formula & symmetry & system & theory & remark & result & measured \\
\hline
trigonal VTi$_3$S$_4$Te$_4$ & P3m1, trigonal & - & r2SCAN+rVV10 & - & ΔH$_f$ -1.11 eV per atom & - \\
trigonal Pt$_2$S$_3$Te & P3m1, trigonal & - & r2SCAN+D3(BJ) & - & bulk modulus B$_0$ 47 GPa & - \\
1T-titanium(IV) telluride & P-3m1, trigonal & - & PET-OMat-S (machine-learned potential) & doubtful: it includes the strain energy of another functional's geometry & ΔH$_f$ -0.70 eV per atom & formation enthalpy = -50.9 kcal/mol \\
trigonal InAl$_2$N$_2$P & P3m1, trigonal & - & PET-OMAD-S (machine-learned potential) & - & ΔH$_f$ -0.47 eV per atom & - \\
orthorhombic Ge$_{13}$C & Imm2, orthorhombic & - & PET-OMAD-S (machine-learned potential) & - & bulk modulus B$_0$ 71 GPa & - \\
monoclinic Zr$_2$Mn$_3$Sb$_4$ & P2/m, monoclinic & - & DFT (PBE) & - & magnetic moment 0.88 μ_B/atom & - \\
hexagonal Ti$_3$Cu$_2$In$_3$ & P-62m, hexagonal & +1.6% biaxial strain in the (0001) plane & HSE06 hybrid DFT & - & electronic DOS in a window of about ±0.2 eV centered on the Fermi energy 0.393 states/eV per atom; spin polarization near the Fermi level -76.40 %; highest spin moment of any atom 0.298 μB & - \\
Hf3C2N & P-3m1 & - & r2SCAN meta-GGA & - & mean atomic volume 12.2 Å³/atom & - \\